First-principles data

Calculations on NbFeSb(100) [F4̄3m]/GaAs(100) [F4̄3m], fit 2 with r2SCAN+rVV10 yield an ideal work of separation of 2.63 J/m^2, a shortest film–substrate distance of 2.33 Å and an interface dipole barrier of -0.724 eV. With r2SCAN+rVV10, we obtain for Tl(101̄1) [P6₃/mmc]/AuSn₄(110) [Ccce], fit 2 an ideal work of separation of 1.04 J/m^2, a shortest film–substrate distance of 3.02 Å and a junction contact potential of -0.744 eV. With r2SCAN+rVV10, we obtain for Pnma ThS2(001) on P63/mmc MoTe2(0001) an ideal work of separation of 0.378 J/m^2, a shortest film–substrate distance of 3.32 Å and an interface dipole barrier of 1.13 eV. Calculations on La(0001) [P6₃/mmc]/AgInTe₂(001) [I4̄2d] with r2SCAN+rVV10 (remark: this method failed a lab check: work of separation) yield an ideal work of separation of 2.29 J/m^2. Calculations on CaS(100) [Fm3̄m]/MoS₂(0001) [P6₃/mmc] with r2SCAN+rVV10 yield an ideal work of separation of 0.355 J/m^2, a shortest film–substrate distance of 3.45 Å and an interface dipole barrier of -0.142 eV. With r2SCAN+rVV10, we obtain for AlO₂H(100) [Pnma]/Ge(100) [Fd3̄m] an ideal work of separation of 0.556 J/m^2, a shortest film–substrate distance of 2.15 Å and an interface dipole barrier of -0.918 eV. Calculations on CuAlSe₂(110) [I4̄2d]/TlCl(110) [Pm3̄m], fit 2 with r2SCAN+rVV10 yield an ideal work of separation of 0.512 J/m^2, a shortest film–substrate distance of 2.20 Å and an interface dipole barrier of 1.17 eV. With r2SCAN+rVV10, we obtain for V₈N(100) [P4₂/mnm]/NiAs(101̄0) [P6₃/mmc] an ideal work of separation of 3.85 J/m^2, a shortest film–substrate distance of 2.40 Å and a junction contact potential of -0.390 eV.